Computed values

| Formula | System | Method | Result |
|---|---|---|---|
| NH2NH(ads) on PhEt/Mo(110) (PhEt coverage 1.1 nm⁻²) | 1.75 nm² cell, PhEt: ethylbenzene | rev-vdW-DF2 | adsorbate net charge from Bader charge analysis -0.53 e; work function change upon adsorption, ΔΦ -0.34 eV; top harmonic vibrational frequency of the adsorbed species 3327 cm-1 |
| gaseous B(OEt)3⁺ | doublet, cation of: triethoxyborane (TEB) | ωB97X-D3(BJ) | zero-point energy correction 5.844 eV |